Simulation summary

The (001) surface of CaPt2Al2 (space group P4/nmm) was studied in the study of adsorption in HSE06+D4 (starting from r2SCAN's structures), where its CO adsorption energy (HSE06+D4) equals -1.19 eV.